DFT results

| compound | space group | system | theory | result |
|---|---|---|---|---|
| ScGaAl$_2$N$_4$ | Pm | +0.8% equibiaxial strain in (001) | LDA | hole mass (harmonic mean over directions) 3.617 m_e |
| GeSi$_2$N$_4$ | Pm | -0.8% uniaxial strain parallel to [001] | GGA-PBEsol | hole mass (harmonic mean over directions) 1.114 m_e; energy relative to the unstrained cell 0.607 meV/atom; uniaxial stress, positive in tension -2.073 GPa |
| In$_3$GaSe$_2$S$_2$ | P3m1 | +3% equibiaxial strain in (0001) | PBE0@PBE | computed smallest direct gap 0.764 eV |
| Ni$_2$AgCu$_3$ | Pm | +1.2% equibiaxial strain in (001) | EAM (force field) | volume 13 Å³/atom |